Simulation summary

When α-molybdenum digermanide (+3% strain along [001], no Poisson relaxation) is calculated with DFT (PBE), the electronic DOS in a window of about ±0.4 eV centered on the Fermi energy is 0.174 states/eV per atom, the strain energy is 13.45 meV atom⁻¹ and the uniaxial stress (tension positive) is 8.758 GPa.